Relaxed structures from a DFT study of Be on Si's site at the C core of the basal 90° Shockley partial in SiC (P63mc)

They can include metastable forms and reference structures, such as a clean host or a free molecule. Learned potentials proposed many of the starting structures, and made any amorphous part.

The defect in the dipole's cell (BeC448Si447, charge -1, net moment 1 μB), relaxed in r2SCAN:
896
Lattice="19.5527 -20.1928 -1.5565 17.7566 20.1928 1.5522 0 0 12.3107" pbc="T T T"
C 8.896 -5.512 -0.053
C 17.577 -17.965 -0.015
Si 19.368 -17.342 -0.011
C 19.453 -15.448 -0.012
Si 15.938 -14.796 -0.012
Si 21.242 -14.823 -0.014
C 15.971 -12.906 -0.011
C 21.283 -12.92 -0.015
Si 14.206 -12.276 -0.011
Si 19.512 -12.287 -0.013
Si 24.853 -12.31 -0.023
C 14.207 -10.405 -0.011
C 19.521 -10.395 -0.012
C 24.866 -10.397 -0.016
Si 12.43 -9.793 -0.01
Si 17.742 -9.765 -0.011
Si 23.085 -9.755 -0.013
Si 28.434 -9.762 -0.018
C 12.416 -7.925 -0.012
C 17.722 -7.873 -0.009
C 23.077 -7.844 -0.01
C 28.443 -7.832 -0.01
Si 8.888 -7.351 -0.031
Si 14.172 -7.284 -0.009
Si 19.49 -7.24 -0.009
Si 24.859 -7.198 -0.009
Si 30.236 -7.207 -0.018
C 14.136 -5.409 -0.004
C 19.438 -5.351 -0.007
C 24.83 -5.286 -0.004
C 30.262 -5.289 -0.021
Si 10.648 -4.891 -0.016
Si 5.418 -4.805 -0.022
Si 15.876 -4.749 -0.004
Si 21.202 -4.706 -0.009
Si 32.083 -4.69 -0.012
Si 26.619 -4.618 0.031
C 10.661 -3.063 -0.003
C 5.494 -2.922 -0.022
C 15.78 -2.858 0.004
C 21.087 -2.811 -0.011
C 32.164 -2.784 -0.017
Si 13.99 -2.259 0.004
Si 3.799 -2.239 0.008
Si 19.265 -2.198 -0.006
Si 24.641 -2.115 0.012
Si 30.376 -2.109 -0.029
C 13.785 -0.369 0.026
C 19.055 -0.313 -0.003
C 36.007 -0.304 -0.006
C 26.564 -2.684 0.091
C 4.052 -0.344 0.066
Si 5.935 0.235 0.109
Si 11.985 0.216 0.06
Si 27.168 0.537 0.371
Si 9.4 0.194 1.179
C 8.081 -3.028 1.374
Si 25.077 0.535 1.404
C 8.965 2.094 1.403
C 20.228 -17.979 1.53
Si 22.038 -17.361 1.531
C 22.118 -15.464 1.525
C 16.805 -15.433 1.526
Si 23.919 -14.85 1.516
Si 18.584 -14.808 1.525
C 13.326 -12.885 1.529
C 18.623 -12.912 1.526
C 23.953 -12.937 1.518
Si 16.856 -12.281 1.526
Si 22.178 -12.295 1.523
C 11.55 -10.414 1.529
C 16.861 -10.399 1.527
C 22.192 -10.393 1.526
C 27.541 -10.408 1.52
Si 9.774 -9.806 1.527
Si 15.085 -9.777 1.528
Si 20.409 -9.761 1.527
Si 25.761 -9.754 1.523
C 9.768 -7.946 1.518
C 15.066 -7.896 1.529
C 20.393 -7.862 1.529
C 25.763 -7.831 1.528
Si 11.532 -7.326 1.53
Si 16.825 -7.257 1.53
Si 22.168 -7.225 1.529
Si 27.55 -7.188 1.533
C 6.261 -5.454 1.519
C 11.514 -5.468 1.535
C 16.777 -5.372 1.534
C 22.12 -5.33 1.531
C 27.558 -5.268 1.546
Si 8.038 -4.873 1.462
Si 13.243 -4.788 1.532
Si 18.528 -4.726 1.533
Si 23.893 -4.676 1.533
Si 29.386 -4.657 1.532
C 2.89 -2.869 1.541
C 13.172 -2.899 1.544
C 18.416 -2.833 1.535
C 23.776 -2.781 1.536
C 29.455 -2.759 1.533
Si 6.382 -2.363 1.521
Si 11.395 -2.318 1.522
Si 16.612 -2.218 1.542
Si 21.938 -2.175 1.533
Si 33.118 -2.174 1.527
C 1.342 -0.316 1.549
C 21.692 -0.292 1.53
C 33.358 -0.281 1.5
Si 19.891 0.328 1.54
Si 35.159 0.336 1.523
Si 29.925 0.394 1.524
C 3.35 2.195 1.547
C 14.381 2.177 1.547
C 19.724 2.221 1.541
Si 10.75 2.75 1.508
Si 5.182 2.794 1.536
Si 16.151 2.82 1.544
Si 21.467 2.866 1.54
Si 31.857 2.893 1.543
C 5.247 4.698 1.53
C 10.687 4.657 1.526
C 16.067 4.712 1.541
C 21.395 4.75 1.545
C 31.92 4.778 1.543
Si 7.056 5.304 1.501
Si 12.467 5.312 1.536
Si 17.837 5.355 1.542
Si 28.425 5.458 1.549
C 7.077 7.229 1.522
C 12.444 7.225 1.539
C 17.799 7.251 1.543
C 23.119 7.283 1.548
C 28.426 7.32 1.544
Si 10.655 7.851 1.535
Si 16.013 7.869 1.542
Si 21.343 7.89 1.545
Si 26.651 7.917 1.55
C 10.659 9.772 1.54
C 16.008 9.765 1.543
C 21.331 9.766 1.544
C 26.645 9.775 1.541
Si 14.231 10.401 1.543
Si 19.561 10.398 1.544
Si 24.869 10.387 1.542
C 14.253 12.308 1.546
C 19.575 12.288 1.545
C 24.868 12.251 1.538
Si 16.044 12.93 1.546
Si 21.353 12.903 1.543
C 16.098 14.824 1.549
C 21.394 14.783 1.545
Si 17.896 15.45 1.55
Si 27.662 -2.093 1.607
C 11.152 -0.426 1.584
C 16.393 -0.331 1.557
Si 3.153 0.302 1.563
Si 14.568 0.282 1.58
C 30.082 2.287 1.558
C 24.909 2.386 1.552
Si 26.661 2.991 1.602
C 26.664 4.846 1.574
Si 23.146 5.405 1.552
C 18.005 17.346 1.555
Si 16.258 17.994 1.552
C 6.744 -0.523 1.749
C 28.155 -0.24 1.737
C 8.274 -0.523 2.461
Si 8.811 -2.359 2.912
C 8.882 -5.478 3.029
Si 24.682 -2.119 3.044
C 24.409 -0.237 3.001
C 30.818 -0.25 3.015
Si 22.552 0.36 3.049
Si 7.941 2.716 2.961
C 7.953 4.643 3.02
C 17.573 -17.965 3.064
Si 19.365 -17.341 3.067
C 19.451 -15.447 3.065
Si 15.949 -14.782 3.066
Si 21.241 -14.822 3.063
C 15.977 -12.898 3.067
C 21.282 -12.919 3.062
Si 14.208 -12.277 3.069
Si 19.511 -12.287 3.065
Si 24.855 -12.311 3.055
C 14.208 -10.407 3.068
C 19.521 -10.396 3.066
C 24.868 -10.398 3.062
Si 12.432 -9.795 3.067
Si 17.742 -9.767 3.067
Si 23.085 -9.756 3.064
Si 28.434 -9.761 3.062
C 12.421 -7.93 3.064
C 17.722 -7.875 3.069
C 23.078 -7.845 3.067
C 28.443 -7.831 3.073
Si 8.886 -7.335 3.051
Si 14.174 -7.284 3.066
Si 19.489 -7.241 3.069
Si 24.859 -7.199 3.067
Si 30.236 -7.207 3.074
C 14.138 -5.409 3.067
C 19.437 -5.352 3.071
C 24.833 -5.289 3.069
C 30.264 -5.29 3.083
Si 5.418 -4.812 3.068
Si 10.621 -4.831 3.054
Si 15.875 -4.747 3.072
Si 21.2 -4.708 3.07
Si 32.09 -4.698 3.074
Si 26.623 -4.621 3.075
C 5.501 -2.935 3.076
C 10.581 -2.938 3.059
C 15.775 -2.854 3.078
C 21.082 -2.816 3.071
C 32.183 -2.803 3.078
C 26.572 -2.688 3.078
Si 13.98 -2.251 3.085
Si 3.791 -2.248 3.08
Si 19.263 -2.199 3.075
Si 30.413 -2.112 3.07
C 13.701 -0.367 3.136
C 3.97 -0.348 3.106
C 19.046 -0.315 3.073
C 35.997 -0.302 3.073
Si 5.767 0.238 3.137
Si 0.501 0.321 3.09
Si 17.244 0.31 3.085
Si 32.562 0.36 3.051
C 6.065 2.133 3.06
C 11.66 2.117 3.081
C 17.069 2.204 3.081
C 22.353 2.247 3.081
C 32.709 2.254 3.076
C 27.525 2.376 3.149
Si 13.45 2.778 3.086
Si 18.823 2.843 3.078
Si 24.069 2.93 3.101
Si 34.484 2.87 3.075
Si 29.276 2.998 3.093
C 13.376 4.68 3.078
C 18.74 4.731 3.08
C 24.03 4.801 3.101
C 29.299 4.849 3.083
Si 9.758 5.275 3.06
Si 15.155 5.333 3.081
Si 20.5 5.375 3.083
Si 25.782 5.446 3.108
Si 31.07 5.435 3.082
C 9.758 7.207 3.072
C 15.122 7.238 3.081
C 20.464 7.263 3.083
C 25.77 7.311 3.093
Si 7.978 7.861 3.066
Si 13.333 7.858 3.08
Si 18.684 7.879 3.082
Si 23.995 7.907 3.087
Si 29.31 7.918 3.084
C 13.333 9.766 3.082
C 18.674 9.766 3.082
C 23.985 9.771 3.082
Si 11.554 10.418 3.08
Si 16.901 10.4 3.082
Si 22.214 10.394 3.082
C 11.57 12.343 3.084
C 16.921 12.298 3.084
C 22.22 12.272 3.082
Si 18.704 12.92 3.085
Si 23.995 12.874 3.076
Si 13.369 12.95 3.083
C 18.757 14.809 3.087
C 13.413 14.851 3.085
Si 20.546 15.43 3.085
Si 15.225 15.467 3.087
C 15.329 17.365 3.088
Si 18.915 17.979 3.094
Si 11.819 0.213 3.179
Si 27.875 0.564 3.444
Si 8.337 0.212 4.277
C 8.066 -2.996 4.506
Si 29.969 0.539 4.472
C 8.792 2.084 4.494
C 20.227 -17.977 4.604
Si 22.035 -17.358 4.606
C 22.117 -15.462 4.6
C 16.804 -15.435 4.605
Si 18.583 -14.81 4.605
Si 23.918 -14.848 4.592
C 13.322 -12.891 4.607
C 18.623 -12.913 4.605
C 23.953 -12.936 4.593
Si 16.857 -12.281 4.606
Si 22.178 -12.294 4.6
C 11.55 -10.412 4.605
C 16.861 -10.399 4.607
C 22.191 -10.393 4.603
C 27.539 -10.409 4.598
Si 9.773 -9.803 4.603
Si 15.084 -9.775 4.606
Si 20.409 -9.76 4.605
Si 25.761 -9.754 4.601
C 9.767 -7.941 4.592
C 15.065 -7.893 4.606
C 20.394 -7.86 4.607
C 25.762 -7.83 4.607
Si 11.53 -7.321 4.594
Si 16.824 -7.256 4.608
Si 22.17 -7.222 4.607
Si 27.545 -7.179 4.612
C 6.263 -5.453 4.604
C 11.513 -5.46 4.585
C 16.775 -5.372 4.61
C 22.127 -5.325 4.608
C 27.536 -5.244 4.625
Si 8.029 -4.855 4.567
Si 13.25 -4.799 4.606
Si 18.526 -4.726 4.61
Si 23.904 -4.669 4.606
Si 29.34 -4.605 4.609
C 2.895 -2.862 4.622
C 13.188 -2.92 4.612
C 18.413 -2.834 4.613
C 23.81 -2.766 4.599
C 29.337 -2.631 4.605
Si 11.418 -2.37 4.63
Si 6.385 -2.296 4.617
Si 16.61 -2.219 4.618
Si 21.949 -2.172 4.603
Si 33.129 -2.175 4.608
C 1.352 -0.316 4.636
C 16.404 -0.332 4.623
C 21.693 -0.293 4.58
C 33.359 -0.283 4.606
Si 14.59 0.283 4.64
Si 19.89 0.328 4.602
Si 35.158 0.336 4.615
Si 25.117 0.387 4.6
C 3.362 2.192 4.628
C 14.396 2.179 4.621
C 19.719 2.22 4.616
C 24.957 2.285 4.633
C 30.14 2.389 4.621
Si 10.681 2.678 4.595
Si 5.199 2.785 4.619
Si 16.158 2.822 4.62
Si 21.461 2.866 4.617
Si 31.891 2.936 4.617
C 10.654 4.618 4.607
C 5.253 4.692 4.609
C 16.071 4.713 4.618
C 21.393 4.752 4.621
C 26.662 4.833 4.65
C 31.94 4.807 4.619
Si 7.062 5.295 4.582
Si 12.451 5.292 4.614
Si 17.839 5.356 4.62
Si 23.14 5.418 4.628
Si 28.425 5.447 4.632
C 7.08 7.224 4.6
C 12.436 7.215 4.616
C 17.8 7.252 4.621
C 23.115 7.292 4.626
C 28.425 7.314 4.625
Si 10.653 7.853 4.612
Si 16.014 7.87 4.619
Si 21.34 7.893 4.623
Si 26.651 7.917 4.629
C 10.658 9.772 4.617
C 16.009 9.765 4.621
C 21.329 9.769 4.622
C 26.645 9.775 4.62
Si 14.232 10.404 4.62
Si 19.56 10.399 4.622
Si 24.87 10.39 4.62
C 14.253 12.311 4.622
C 19.574 12.288 4.623
C 24.869 12.258 4.616
Si 16.044 12.931 4.623
Si 21.352 12.903 4.622
C 16.098 14.825 4.625
C 21.393 14.782 4.623
Si 17.897 15.452 4.627
C 18.005 17.35 4.632
Si 16.255 17.994 4.629
Si 27.38 -2.064 4.673
C 6.59 -0.396 4.683
Si 3.17 0.299 4.658
Si 26.667 2.973 4.676
C 11.035 -0.536 4.821
C 26.893 -0.233 4.799
C 9.5 -0.553 5.477
Si 8.979 -2.389 6.005
C 17.577 -17.965 6.14
Si 19.369 -17.342 6.144
C 19.454 -15.449 6.143
Si 15.939 -14.796 6.144
Si 21.243 -14.823 6.141
C 15.97 -12.906 6.144
C 21.283 -12.92 6.14
Si 14.206 -12.275 6.144
Si 19.512 -12.288 6.142
Si 24.853 -12.31 6.133
C 14.206 -10.404 6.144
C 19.521 -10.396 6.144
C 24.866 -10.397 6.139
Si 12.43 -9.791 6.143
Si 17.743 -9.765 6.145
Si 23.084 -9.755 6.142
Si 28.434 -9.762 6.138
C 12.416 -7.923 6.138
C 17.722 -7.873 6.146
C 23.077 -7.844 6.145
C 28.443 -7.831 6.145
Si 8.886 -7.337 6.131
Si 14.171 -7.282 6.146
Si 19.49 -7.24 6.146
Si 24.859 -7.198 6.146
Si 30.236 -7.207 6.138
C 8.893 -5.49 6.106
C 14.134 -5.408 6.149
C 19.438 -5.351 6.148
C 30.262 -5.289 6.134
Si 10.65 -4.885 6.143
Si 5.424 -4.792 6.146
Si 21.202 -4.706 6.147
Si 32.083 -4.69 6.143
C 10.663 -3.058 6.146
C 21.087 -2.811 6.144
C 32.164 -2.784 6.138
Si 30.376 -2.108 6.126
C 24.232 -0.261 6.104
C 36.008 -0.304 6.148
C 30.641 -0.217 6.079
Si 22.488 0.351 6.129
Si 32.496 0.37 6.124
C 11.687 2.114 6.139
Si 7.947 2.724 6.08
C 7.955 4.648 6.12
Si 9.758 5.28 6.141
C 9.759 7.21 6.149
Si 7.978 7.862 6.144
C 24.83 -5.286 6.152
Si 15.874 -4.748 6.15
Si 26.619 -4.618 6.186
C 5.504 -2.905 6.154
C 15.776 -2.858 6.156
C 26.564 -2.684 6.247
Si 13.984 -2.259 6.163
Si 3.8 -2.235 6.169
Si 19.265 -2.198 6.15
Si 24.641 -2.115 6.167
C 13.783 -0.37 6.183
C 4.032 -0.339 6.214
C 19.055 -0.312 6.152
Si 11.986 0.213 6.228
Si 0.496 0.322 6.164
Si 17.238 0.309 6.166
C 6.088 2.149 6.174
C 17.067 2.203 6.161
C 22.344 2.246 6.152
C 32.697 2.255 6.155
C 27.513 2.353 6.227
Si 13.462 2.788 6.151
Si 18.823 2.841 6.158
Si 24.064 2.935 6.155
Si 29.267 2.946 6.176
Si 34.48 2.867 6.157
C 13.381 4.686 6.153
C 18.74 4.729 6.159
C 24.027 4.803 6.16
C 29.292 4.818 6.169
Si 15.158 5.336 6.155
Si 20.5 5.374 6.161
Si 25.782 5.444 6.182
Si 31.062 5.425 6.16
C 15.124 7.239 6.157
C 20.464 7.263 6.162
C 25.769 7.31 6.169
Si 13.334 7.858 6.154
Si 18.684 7.88 6.161
Si 23.995 7.907 6.165
Si 29.309 7.92 6.161
C 13.335 9.765 6.157
C 18.674 9.767 6.161
C 23.986 9.773 6.16
Si 11.557 10.413 6.157
Si 16.901 10.4 6.16
Si 22.215 10.396 6.16
C 11.576 12.331 6.162
C 16.922 12.299 6.162
C 22.221 12.274 6.16
Si 13.371 12.948 6.163
Si 18.705 12.921 6.163
Si 23.997 12.876 6.158
C 13.419 14.847 6.167
C 18.758 14.811 6.165
Si 20.548 15.434 6.166
Si 15.228 15.466 6.166
C 15.335 17.364 6.169
Si 18.917 17.98 6.174
Si 5.891 0.251 6.258
Si 27.168 0.537 6.527
Si 9.413 0.195 7.285
Si 8.054 -4.809 7.633
C 8.12 -2.955 7.556
Si 25.077 0.535 7.559
C 8.972 2.111 7.554
C 20.228 -17.979 7.687
Si 22.038 -17.362 7.689
C 22.118 -15.464 7.682
C 16.806 -15.433 7.681
Si 18.584 -14.808 7.681
Si 23.919 -14.85 7.674
C 13.326 -12.884 7.684
C 18.623 -12.912 7.681
C 23.953 -12.937 7.674
Si 16.856 -12.281 7.682
Si 22.178 -12.295 7.679
C 11.55 -10.413 7.683
C 16.861 -10.399 7.682
C 22.191 -10.393 7.681
C 27.54 -10.408 7.676
Si 9.773 -9.804 7.682
Si 15.084 -9.776 7.684
Si 20.409 -9.761 7.683
Si 25.761 -9.755 7.679
C 9.767 -7.944 7.671
C 15.065 -7.895 7.683
C 20.393 -7.862 7.685
C 25.763 -7.831 7.684
Si 11.532 -7.327 7.683
Si 16.824 -7.256 7.685
Si 22.168 -7.225 7.684
Si 27.55 -7.188 7.689
C 11.517 -5.478 7.684
C 6.276 -5.435 7.678
C 16.775 -5.372 7.688
C 22.12 -5.33 7.687
C 27.558 -5.268 7.701
Si 13.239 -4.785 7.687
Si 18.526 -4.726 7.688
Si 23.892 -4.676 7.689
Si 29.386 -4.657 7.687
C 2.89 -2.866 7.697
C 13.166 -2.896 7.693
C 18.414 -2.833 7.69
C 23.776 -2.781 7.691
C 29.455 -2.76 7.688
Si 6.431 -2.338 7.706
Si 11.359 -2.342 7.719
Si 16.607 -2.219 7.697
Si 21.938 -2.175 7.688
Si 33.118 -2.174 7.682
C 11.131 -0.437 7.747
C 1.336 -0.315 7.703
C 16.391 -0.332 7.713
C 21.692 -0.292 7.686
C 33.359 -0.281 7.655
Si 3.142 0.304 7.718
Si 14.565 0.279 7.739
Si 19.891 0.328 7.695
Si 35.16 0.336 7.678
Si 29.925 0.394 7.679
C 3.347 2.197 7.702
C 14.381 2.175 7.703
C 19.724 2.221 7.697
C 30.082 2.287 7.714
C 24.91 2.386 7.707
Si 5.176 2.8 7.695
Si 10.754 2.755 7.667
Si 16.15 2.819 7.7
Si 21.467 2.866 7.695
Si 31.857 2.893 7.699
C 5.245 4.702 7.686
C 10.689 4.661 7.683
C 16.067 4.711 7.696
C 21.396 4.75 7.701
C 26.664 4.846 7.73
C 31.92 4.778 7.698
Si 7.055 5.306 7.66
Si 12.469 5.314 7.692
Si 17.837 5.355 7.697
Si 23.146 5.406 7.707
Si 28.425 5.458 7.704
C 7.077 7.231 7.679
C 12.444 7.226 7.694
C 17.798 7.251 7.698
C 23.119 7.284 7.704
C 28.425 7.321 7.699
Si 10.655 7.852 7.691
Si 16.013 7.869 7.698
Si 21.343 7.891 7.701
Si 26.651 7.918 7.705
C 10.659 9.772 7.695
C 16.008 9.765 7.699
C 21.332 9.769 7.7
C 26.644 9.777 7.696
Si 14.231 10.401 7.698
Si 19.562 10.4 7.7
Si 24.87 10.391 7.699
C 14.254 12.308 7.701
C 19.577 12.291 7.701
C 24.87 12.257 7.694
Si 16.044 12.93 7.702
Si 21.356 12.908 7.7
C 16.098 14.824 7.704
C 21.399 14.789 7.701
Si 17.897 15.451 7.705
C 18.006 17.347 7.71
Si 16.258 17.994 7.707
Si 27.662 -2.093 7.763
Si 26.661 2.991 7.758
C 6.684 -0.455 7.886
C 28.155 -0.24 7.893
C 8.108 -0.302 8.464
Be 8.899 -2.681 9.137
Si 7.937 2.708 9.12
C 17.572 -17.965 9.22
Si 19.365 -17.341 9.223
C 19.451 -15.448 9.22
Si 15.949 -14.782 9.222
Si 21.24 -14.822 9.219
C 15.977 -12.899 9.222
C 21.282 -12.919 9.218
Si 14.208 -12.278 9.224
Si 19.511 -12.287 9.22
Si 24.855 -12.312 9.211
C 14.208 -10.407 9.223
C 19.521 -10.396 9.222
C 24.868 -10.398 9.217
Si 12.433 -9.796 9.222
Si 17.741 -9.767 9.223
Si 23.085 -9.756 9.22
Si 28.434 -9.761 9.218
C 12.421 -7.932 9.218
C 17.721 -7.875 9.224
C 23.078 -7.845 9.223
C 28.443 -7.831 9.228
Si 8.887 -7.328 9.204
Si 14.172 -7.283 9.221
Si 19.489 -7.241 9.224
Si 24.859 -7.2 9.223
Si 30.236 -7.207 9.23
C 8.89 -5.479 9.185
C 14.135 -5.409 9.222
C 19.436 -5.352 9.226
C 24.833 -5.289 9.224
C 30.264 -5.29 9.239
Si 5.423 -4.803 9.222
Si 10.64 -4.83 9.216
Si 15.872 -4.747 9.227
Si 21.199 -4.708 9.225
Si 32.09 -4.698 9.229
Si 26.623 -4.621 9.23
C 10.618 -2.994 9.234
C 5.504 -2.926 9.226
C 15.771 -2.854 9.233
C 21.081 -2.816 9.226
C 32.183 -2.803 9.233
C 26.572 -2.688 9.234
Si 13.97 -2.256 9.241
Si 3.795 -2.246 9.237
Si 19.262 -2.2 9.229
Si 24.682 -2.119 9.2
Si 30.414 -2.112 9.225
C 19.045 -0.315 9.228
C 35.997 -0.302 9.23
C 24.409 -0.237 9.156
C 30.819 -0.25 9.17
Si 0.501 0.321 9.248
Si 17.244 0.309 9.24
Si 22.552 0.36 9.204
Si 32.563 0.36 9.207
C 6.054 2.142 9.221
C 11.66 2.114 9.236
C 17.069 2.204 9.236
C 22.353 2.247 9.236
C 32.709 2.254 9.231
Si 13.448 2.776 9.242
Si 18.823 2.843 9.234
Si 34.484 2.87 9.231
Si 29.276 2.998 9.248
C 7.952 4.639 9.177
C 13.376 4.678 9.233
C 18.74 4.731 9.236
C 29.299 4.85 9.238
Si 9.757 5.275 9.217
Si 15.155 5.333 9.236
Si 20.5 5.375 9.238
Si 31.069 5.436 9.237
C 9.758 7.207 9.228
C 15.122 7.238 9.236
C 20.464 7.264 9.238
C 25.77 7.311 9.248
Si 7.978 7.862 9.222
Si 13.333 7.859 9.236
Si 18.684 7.88 9.237
Si 23.995 7.908 9.242
Si 29.31 7.919 9.239
C 13.333 9.767 9.237
C 18.674 9.767 9.237
C 23.986 9.772 9.237
Si 11.554 10.418 9.235
Si 16.901 10.4 9.238
Si 22.217 10.399 9.238
C 11.57 12.343 9.239
C 16.922 12.298 9.24
C 22.226 12.28 9.238
Si 18.705 12.921 9.24
Si 24.004 12.889 9.234
Si 13.369 12.95 9.239
C 18.758 14.81 9.242
C 13.413 14.851 9.24
Si 20.547 15.433 9.242
Si 15.225 15.467 9.242
C 15.329 17.365 9.243
Si 18.915 17.98 9.25
C 13.692 -0.37 9.292
C 3.948 -0.345 9.265
Si 11.803 0.204 9.34
Si 5.729 0.252 9.306
C 27.525 2.376 9.304
Si 24.069 2.93 9.257
C 24.03 4.801 9.257
Si 25.782 5.446 9.263
Si 27.875 0.564 9.599
Si 8.319 0.165 10.401
Si 29.969 0.539 10.628
C 8.794 2.063 10.642
Si 23.918 -14.848 10.749
C 23.952 -12.936 10.75
C 9.768 -7.949 10.743
Si 8.03 -4.849 10.721
C 8.07 -3.023 10.67
Si 6.42 -2.316 10.749
C 21.693 -0.293 10.735
Si 10.677 2.672 10.746
Si 7.063 5.292 10.738
C 20.227 -17.977 10.761
Si 22.035 -17.358 10.763
C 22.117 -15.462 10.756
C 16.803 -15.435 10.76
Si 18.583 -14.809 10.761
C 13.323 -12.892 10.763
C 18.623 -12.913 10.76
Si 16.856 -12.281 10.762
Si 22.178 -12.294 10.756
C 11.551 -10.414 10.761
C 16.861 -10.399 10.762
C 22.191 -10.393 10.759
C 27.54 -10.41 10.753
Si 9.774 -9.807 10.756
Si 15.084 -9.775 10.761
Si 20.409 -9.76 10.76
Si 25.762 -9.754 10.757
C 15.064 -7.893 10.762
C 20.394 -7.86 10.762
C 25.762 -7.83 10.762
Si 11.532 -7.328 10.752
Si 16.823 -7.256 10.763
Si 22.17 -7.223 10.762
Si 27.545 -7.179 10.767
C 6.261 -5.463 10.754
C 11.519 -5.478 10.751
C 16.774 -5.372 10.766
C 22.127 -5.325 10.763
C 27.536 -5.244 10.78
Si 13.249 -4.799 10.764
Si 18.525 -4.726 10.765
Si 23.904 -4.669 10.762
Si 29.34 -4.605 10.764
C 2.893 -2.863 10.776
C 13.193 -2.921 10.78
C 18.412 -2.834 10.768
C 23.81 -2.766 10.754
C 29.338 -2.631 10.76
Si 11.405 -2.392 10.763
Si 16.608 -2.219 10.772
Si 21.949 -2.173 10.758
Si 33.129 -2.175 10.764
Si 27.38 -2.065 10.829
C 6.582 -0.409 10.824
C 1.351 -0.316 10.797
C 16.403 -0.332 10.778
C 33.359 -0.283 10.762
Si 3.17 0.298 10.823
Si 14.588 0.281 10.792
Si 19.89 0.328 10.757
Si 35.158 0.336 10.772
Si 25.117 0.387 10.755
C 3.361 2.191 10.788
C 14.396 2.177 10.775
C 19.719 2.22 10.771
C 24.957 2.285 10.788
C 30.14 2.389 10.777
Si 5.198 2.786 10.78
Si 16.158 2.822 10.774
Si 21.461 2.866 10.772
Si 31.891 2.936 10.773
Si 26.667 2.973 10.831
C 10.652 4.615 10.761
C 5.253 4.692 10.768
C 16.071 4.713 10.774
C 21.393 4.751 10.776
C 26.662 4.833 10.805
C 31.94 4.807 10.774
Si 12.45 5.29 10.769
Si 17.839 5.356 10.775
Si 23.14 5.418 10.783
Si 28.425 5.447 10.787
C 7.08 7.222 10.756
C 12.435 7.214 10.771
C 17.8 7.252 10.776
C 23.115 7.292 10.78
C 28.426 7.314 10.78
Si 10.652 7.852 10.767
Si 16.014 7.87 10.774
Si 21.341 7.894 10.777
Si 26.651 7.916 10.783
C 10.658 9.772 10.772
C 16.009 9.765 10.776
C 21.33 9.77 10.775
C 26.645 9.773 10.774
Si 14.232 10.404 10.775
Si 19.561 10.4 10.777
Si 24.871 10.391 10.774
C 14.253 12.311 10.777
C 19.576 12.289 10.778
C 24.871 12.257 10.77
Si 16.044 12.931 10.778
Si 21.354 12.906 10.777
C 16.098 14.825 10.78
C 21.396 14.785 10.778
Si 17.896 15.452 10.782
C 18.004 17.35 10.787
Si 16.255 17.994 10.785
C 11.023 -0.547 10.982
C 26.893 -0.233 10.954
C 9.481 -0.563 11.643
Si 8.975 -2.407 12.104
C 30.641 -0.217 12.234
Si 7.954 2.71 12.232
C 24.232 -0.261 12.259
Si 0.496 0.322 12.322
Si 17.238 0.309 12.32
Si 22.488 0.351 12.285
Si 32.495 0.37 12.279
C 6.096 2.138 12.331
C 11.687 2.115 12.291
C 17.067 2.203 12.316
C 22.344 2.246 12.307
C 32.697 2.255 12.31
Si 13.461 2.788 12.305
Si 18.823 2.84 12.313
Si 24.064 2.935 12.31
Si 29.267 2.946 12.331
Si 34.48 2.867 12.312
C 7.957 4.64 12.273
C 13.381 4.685 12.308
C 18.74 4.729 12.314
C 24.027 4.803 12.315
C 29.293 4.818 12.324
Si 9.758 5.277 12.295
Si 15.158 5.336 12.31
Si 20.5 5.374 12.316
Si 25.782 5.444 12.337
Si 31.063 5.424 12.315
C 9.758 7.209 12.304
C 15.124 7.239 12.312
C 20.464 7.263 12.316
C 25.77 7.309 12.324
Si 7.978 7.861 12.298
Si 13.334 7.857 12.309
Si 18.684 7.879 12.315
Si 23.995 7.906 12.319
Si 29.31 7.92 12.316
C 13.335 9.764 12.312
C 18.674 9.766 12.315
C 23.985 9.771 12.314
Si 11.557 10.413 12.312
Si 16.901 10.4 12.315
Si 22.214 10.394 12.315
C 11.576 12.331 12.317
C 16.921 12.298 12.317
C 22.22 12.271 12.315
Si 13.371 12.948 12.319
Si 18.705 12.921 12.317
Si 23.996 12.873 12.31
C 13.419 14.847 12.322
C 18.757 14.81 12.32
Si 20.547 15.433 12.319
Si 15.228 15.466 12.321
C 15.335 17.364 12.324
Si 18.917 17.98 12.33
C 27.513 2.353 12.383
